Computed values

At the DFT-r2SCAN level, UPdIn (P-62m) shows a magnetic moment of 0.9 μB/atom. As measured, UPdIn (P-62m) has a saturation moment per atom of 0.1 μB (ZrNiAl type, single crystal, square-up +-++- structure below 8.5 K, neutron diffraction). According to GAM, monoclinic LaMoN3 (P21/m) (under biaxial strain of +2% in the (001) plane) has an electron effective mass of 1.58 m_e.